ScInN2 (C2/m) was studied in PBEsol, where its volume per atom equals 12 Å^3/atom.

Hf1 Si4 Ti1 Zr2 (Pmm2) was studied in MACE-MPA-0 (machine-learned potential), where its volume per atom equals 17 Å^3/atom.

Within CHGNet 0.3.0 (machine-learned potential), Mo4 N6 W1 Zr1 (P3m1) is found to have a volume per atom of 11 Å^3/atom.

C5 W1 Zr4 (R-3m) (+2% biaxial strain parallel to (0001)) was studied in PET-OMAD-S (machine-learned potential), where its volume per atom equals 12 Å^3/atom.